Compound	Space group	Functional	Remark	Magnetization M [μB per atom]
praseodymium chromate(V) (PrCrO<sub>4</sub>)	#141	r2SCAN+U	4f moments left out	0.2